C₂₂H₁₄O in P1̄, triclinic | r2SCAN+rVV10 shifted to the HSE06 gap | RI (long-wavelength limit) 1.93 | ion-clamped dielectric constant 3.71 | real part of the complex refractive index at 589 nm 2.03 | Δn (long-wavelength limit) 0.512 | birefringence at 589 nm 0.647 | Abbe no. 10
C₄H₈CuN₄O₈ in C2/c, monoclinic | r2SCAN+rVV10 shifted to the HSE06 gap | RI (long-wavelength limit) 1.66 | ion-clamped dielectric constant 2.76 | real part of the complex refractive index at 589 nm 1.68 | Δn (long-wavelength limit) 0.227 | birefringence at 589 nm 0.238 | Abbe no. 42
Y₂Au₅F₂₁ in P2/c, monoclinic | r2SCAN shifted to the HSE06 gap | RI (long-wavelength limit) 1.65 | ion-clamped dielectric constant 2.73 | real part of the complex refractive index at 589 nm 1.68 | Δn (long-wavelength limit) 0.077 | birefringence at 589 nm 0.084 | Abbe no. 38
Ho2SiO4Se in Pbcm | r2SCAN shifted to the HSE06 gap | RI (long-wavelength limit) 2.16 | ion-clamped dielectric constant 4.68 | real part of the complex refractive index at 589 nm 2.24 | Δn (long-wavelength limit) 0.037 | birefringence at 589 nm 0.041 | Abbe no. 21